First-principles data

We ran r2SCAN+SOC on Ca5 Cl12 Mg1 in C2/m, No. 12 and found that its SOC-corrected r2SCAN band gap is 5.73 eV. We ran r2SCAN+U on NaTiVF6 in C2/c and found that its EFG tensor eigenvalue Vzz for Na is -0.23 ×10²¹ V/m², its sodium electric field gradient (EFG) asymmetry parameter is 0.43, its magnitude of e²qQ/h at the Na site is 0.591 MHz, its highest ν_NQR(Na) is 0.304 MHz, its EFG tensor eigenvalue Vzz for Ti is 7.94 ×10²¹ V/m² and its titanium electric field gradient (EFG) asymmetry parameter is 0.08. We ran r2SCAN on Hf1 Mg4 Y5 in P4/mmm, No. 123 and found that its total spin magnetic moment with spin-orbit coupling is 0.76 μB per formula unit. When Ga2 La1 Pt1 Ru1 in P4/nmm, No. 129 is calculated with r2SCAN, the per-atom electron population of the occupied Pt(5d) states is 9.0, the centre of gravity of the occupied Pt 5d states with respect to the Fermi energy is -3.54 eV, the per-atom electron population of the occupied Ga(4s) states is 1.2, the centre of gravity of the occupied Ga 4s states with respect to the Fermi energy is -6.68 eV, the per-atom electron population of the occupied Ga(4p) states is 2.0 and the centre of gravity of the occupied Ga 4p states with respect to the Fermi energy is -3.12 eV. We ran r2SCAN on Fe1 Rh6 Zn5 in Immm, No. 71 and found that its plasma energy is 4.40 eV, its root-mean-square Fermi velocity is 4.79 ×10⁵ m/s, its resistivity–mean free path product (ρλ) is 13.2 ×10⁻¹⁶ Ω m², its minimum plasma frequency is 3.83 eV, its maximum plasma frequency is 4.91 eV and its best-axis ρλ is 10.9 ×10⁻¹⁶ Ω m². We ran r2SCAN on Gd1 Mn4 Pa1 Si4 in P4/mmm, No. 123 and found that its ħω_p (intraband, unscreened) is 2.19 eV, its lowest-energy plasmon is 16.95 eV, its solar absorptance at zero transmittance is 50 %, its visible light transmission (VLT) through a 10 nm film is 24 % and its average interband ε₂ between 800 and 2500 nm is 28. When Al1 Au1 Ca1 In1 in C2/m, No. 12 is calculated with r2SCAN, the Im ε_inter at ħω = 0.5 eV is 37, the Im ε_inter at ħω = 0.75 eV is 31, the Im ε_inter at ħω = 1 eV is 25, the Im ε_inter at ħω = 1.25 eV is 24, the Im ε_inter at ħω = 1.5 eV is 23 and the Im ε_inter at ħω = 2 eV is 22. We ran r2SCAN on Ba2 Cu2 O3 in C2/m, No. 12 and found that its theoretical volume deformation potential of the minimum direct band gap is -3.04 eV and its K is 48.6 GPa.